Calculated properties

[evGW0@r²SCAN] Mg3Ga2O6 (R3m), -1.6% biaxial strain parallel to (0001): calculated smallest direct gap = 5.177 eV
[DFT (r2SCAN)] Y5Sc3O4 (C2): density of states within about 0.4 eV of the Fermi level = 0.611 states/eV per atom, highest zone-centre vibration of the computed cell = 457.4 cm⁻¹, energy of mixing from Sc2O and Y2O in the I41/amd structure = 47.21 meV/atom
[r²SCAN+SOC] MgZn3S2Te2 (R3m) (remark: doubtful: it includes the strain energy of another functional's geometry): formation energy = -0.8 eV/atom
[DFT (PBEsol)] Rh4As4SO3 (Cm): hole mass (harmonic mean over directions) = 0.694 m_e, shear modulus (Hill average) = 64.97 GPa, Young's modulus (Hill average) = 171.1 GPa, Poisson's ratio (Hill average) = 0.316, longitudinal speed of sound in a polycrystal = 5.617 km/s
[MS2] Hf2TiTe6 (P-3m1): density of states within about 0.2 eV of the Fermi level = 0.344 states/eV per atom
[hybrid DFT (HSE06)] 2H delafossite silver aluminate, +3% strain along the [0001] axis, no transverse cell relaxation: calculated band gap = 2.5 eV [observed: unstrained AgAlO2 (orthorhombic β, Pna21): band gap = 2.95 eV]
[PET-OMAD-S+D3(BJ) (machine-learned potential)] Zr2N2Se (P63/mmc), -0.5% biaxial strain parallel to (0001) (remark: without LO-TO splitting): highest zone-center phonon = 620 cm-1
[hybrid DFT (HSE06)] spinel cadmium indate, (111)-plane biaxial strain: +2.4%, cell clamped out of plane: mean distance to the nearest neighbour = 2.213 Å, shortest distance from Cd to its first shell of neighbours = 2.230 Å, longest distance from Cd to its first shell of neighbours = 2.254 Å
[r²SCAN+D3(BJ)] InSbS3 (Cmc21): calculated band gap = 0.8 eV
[hybrid DFT (HSE06)] KH2PO3S (Cm): calculated band gap = 6.0 eV
[DFT (r2SCAN)] Ta2Rh3Au (Pm): density of states within about 0.4 eV of the Fermi level = 0.612 states/eV per atom, highest zone-centre vibration of the computed cell = 236.9 cm⁻¹, energy of mixing from TaRh2 and TaAu2 in the Cmcm structure = -11.65 meV/atom
[hybrid DFT (HSE06)] strontium peroxide (SrO2) (I4/mmm): calculated band gap = 4.7 eV
[rVV10] NbPd2 (Immm), -3% biaxial strain parallel to (100): calculated band gap = 0.0 eV
[evGW0@r²SCAN] InGa2P2As (I-4m2), 0.5 GPa: calculated smallest direct gap = 1.778 eV
[PET-OMat-S (machine-learned potential)] Co4Ni5PtCu2 (I4/mmm): formation energy = 0.0 eV/atom
[DFT (r2SCAN)] MoNi (P21/m): volume = 13 Å³/atom
[DFT (r2SCAN)] GaBr2I (P63/mmc), -1% biaxial strain parallel to (11-20): mean electronic relative permittivity = 4.672, long-wavelength refractive index (mean over directions) = 2.162
[r²SCAN+SOC] Zr2PdNi3Al2 (P3m1): calculated band gap = 0.0 eV
[MACE-MPA-0 (machine-learned potential)] HfNiP (P-6m2): lowest optical phonon at the zone centre (negative if imaginary) = 110.4 cm⁻¹
[BLYP] Na2MgI4 (I4/mmm): lowest optical phonon at the zone centre (negative if imaginary) = -69.71 cm⁻¹, mean electronic relative permittivity = 3.337, long-wavelength refractive index (mean over directions) = 1.827, birefringence (extraordinary less ordinary index) = -0.016
[SevenNet-0 (machine-learned potential)] TlPdF3 (Pm-3m): volume = 16 Å³/atom
[DFT (PBEsol)] MgZn2SeTeS (Cm): electron effective mass = 0.12 m_e
[SOGGA11-X] Ba2AgAs (R3m): calculated band gap = 2.4 eV
[HSE06+D3] S (P3221), +1.5% uniaxial strain along [0001]: calculated band gap = 3.3 eV [observed: unstrained S (native sulfur, Fddd): band gap = 2.6 eV (approximate)]